Simulation summary

formula, symmetry, system, theory, remark, result
hexagonal Cu3 Ir1, "P-6m2, #187", -, GGA-PBEsol, -, bulk modulus B 213 GPa
orthorhombic ordered ZnSe0.5Te0.5, "Pmc21, #26", -, PET-OMat-S (machine-learned potential), -, ΔEf -0.58 eV/atom
cubic Al1 Co1 Li1 V1, "F-43m, #216", (001)-plane biaxial strain: +2.4%, PET-OMat-S (machine-learned potential), -, lowest zone-centre optic mode frequency (negative when imaginary) 209.9 cm-1
cubic O4 Si1 Ti1, "F-43m, #216", -, rigid-ion Morse (force field), without LO-TO splitting, highest optical phonon frequency at Γ 1057 cm-1